Simulation summary

| formula | space group | case | functional | remark | result |
|---|---|---|---|---|---|
| h-BN | No. 194 | Si_B center, net spin moment: 0 μB for charge +1, 1 μB for charge 0 | HISS | other motions may carry the capture; one vibration describes it poorly; from an extrapolated curve; such barriers missed their lab check, and real ones can be far lower | Marcus barrier for hole capture in charge state 0 0.31 eV |
| bixbyite In2O3 | Ia-3 | Te on O's site, net spin 1 μB at charge +3 and 0 μB at charge +2, in a metastable form at charge +2 | HSE | it has rearranged away from the named sites; one charge is never the lowest (negative U); the host also self-traps holes; from an extrapolated curve; such barriers missed their lab check, and real ones can be far lower | Marcus barrier for hole capture in charge state +2 0.11 eV |
| hexagonal La2O3 | P-3m1 | Co on La's site, net spin 3 μB at charge -1 and 2 μB at charge -2, in a metastable form at charge -2 | r²SCAN | it has rearranged away from the named sites; the carrier changes its orbital on the way; a real capture probably passes through an excited state; one vibration describes it poorly; the host also self-traps holes; from an extrapolated curve; such barriers missed their lab check, and real ones can be far lower | Marcus barrier for hole capture in charge state -2 0.56 eV |
| 4H-SiC | No. 186 | P_C–C_i pair, quasi-cubic (k) C site, total magnetic moment 0 μB for q = +3 and 1 μB for q = +2, metastable configuration for q = +3 | DD-r²SCAN | it has rearranged away from the named sites; the pair isn't bound at some charges; the carrier changes its orbital on the way; one vibration describes it poorly; such barriers missed their lab check, and real ones can be far lower | Marcus electron-capture barrier, q = +3 1.74 eV; classical barrier for hole capture at charge state +2 (configuration-coordinate diagram) 0.07 eV; Marcus barrier for hole capture in charge state +2 0.03 eV |
| diamond (C) | - | Cl_C center, net spin moment: 2 μB for charge +1, 3 μB for charge 0 | HISS | the spin is unsure; such barriers missed their lab check, and real ones can be far lower | Marcus electron-capture barrier, q = +1 1.23 eV; Marcus barrier for hole capture in charge state 0 1.53 eV |
| cubic Y2O3 | No. 206 | Ni_Y center, Y site surrounded by 6 O atoms averaging 2.28 Å away, m_tot(q = -1) = 2 μB, m_tot(q = -2) = 1 μB, q = -1 not in its ground-state configuration | r²SCAN | one vibration describes it poorly; from an extrapolated curve; such barriers missed their lab check, and real ones can be far lower | Marcus electron-capture barrier, q = -1 0.05 eV |
| low quartz (SiO2) | - | B_i center, spin-polarized, total moment 0 μB at charge state +1 and 1 μB at charge state 0, not the lowest-energy structure but a metastable one at charge state +1 | r²SCAN | one charge is never the lowest (negative U); such barriers missed their lab check, and real ones can be far lower | Marcus electron-capture barrier, q = +1 0.26 eV; classical barrier for hole capture at charge state 0 (configuration-coordinate diagram) 1.50 eV; Marcus barrier for hole capture in charge state 0 0.71 eV |
| diamond cubic Si | - | Ge_Si–Si_i pair, spin-polarized, total moment 1 μB at charge state +1 and 0 μB at charge state 0, not the lowest-energy structure but a metastable one at charge state +1 | r²SCAN | it has rearranged away from the named sites; one charge is never the lowest (negative U); one vibration describes it poorly; such barriers missed their lab check, and real ones can be far lower | Marcus electron-capture barrier, q = +1 0.12 eV; classical barrier for hole capture at charge state 0 (configuration-coordinate diagram) 0.02 eV; Marcus barrier for hole capture in charge state 0 0.02 eV |